* (10-10)-oriented CoZn surface (P6/mmm), 15.5 Å slab: revPBE work function Φ 4.14 eV
* MoNi, thin (001)-oriented layer, t_film ≈ 11 Å, surface ∥ parent {001}_tet: DFT-PBEsol work function Φ 4.30 eV
* Ga2Cu, thin (110)-oriented layer, thickness ≈ 10 Å, In substituted for the outermost Ga: DFT (LDA) work function Φ 4.27 eV
* B2 MgAu (Pm-3m), (110) surface, 4.6 Å film: DFT-PBE work function Φ 3.62 eV
* thallium monoselenide (TlSe) (P63/mmc), (10-10) surface plane, 13.5 Å slab: DFT-PBE work function Φ 4.86 eV
* (001)-oriented bcc tantalum surface, 6.6 Å slab: DFT-PBEsol work function Φ 3.94 eV; vs experimental value: work function 4.15 eV (single crystal, (001) face)
* (001)-oriented TiGeSi surface (C2/c), 6.5 Å slab: DFT-PBE work function Φ 3.96 eV
* Au3AgIn (P3m1), (11-20) surface, 4.6 Å film: DFT-PBEsol work function Φ 4.88 eV